r2SCAN run on Zr₃Ni₈Ga (R3m, no. 160) finished: free-carrier plasma frequency = 2.53 eV, Fermi velocity v_F (rms) = 2.25 ×10⁵ m/s, interconnect figure of merit ρλ = 18.2 ×10⁻¹⁶ Ω m², minimum unscreened plasma frequency = 2.52 eV, max. plasma freq. = 2.55 eV, best-axis ρλ = 18.1 ×10⁻¹⁶ Ω m²
r2SCAN run on Fe₅Ni₂Pt (I4/mmm, no. 139) finished: free-carrier plasma frequency = 5.93 eV, Fermi velocity v_F (rms) = 5.27 ×10⁵ m/s, interconnect figure of merit ρλ = 9.13 ×10⁻¹⁶ Ω m², minimum unscreened plasma frequency = 5.56 eV, max. plasma freq. = 6.10 eV, best-axis ρλ = 7.97 ×10⁻¹⁶ Ω m²